formula, system, functional, remark, result
monocation [GaF(OH)(H2O)4]⁺ in water solution, S = 0 state in an octahedral environment, ωB97M-V/SMD//B3LYP-D4 with no outer waters, -, "orbital energy of the HOMO -10.963 eV; LUMO energy level (E_LUMO, potentially a diffuse state) 0.306 eV; solvation free energy (continuum model) -358.6 kJ/mol; dipole moment (origin at the center of mass) 6.47 D"
Cl-terminated Si(001)-(2×1), "reaction PH3(g) + Cl* → PH2* + HCl(g) (exchange with a surface group; the two bonds swap partners) at a surface Ge atom next to Si, 2.36 nm² surface cell", rev-vdW-DF2//r²SCAN+rVV10, not checked against measurements; includes a rearrangement after desorption, desorption energy of the gaseous product -0.29 eV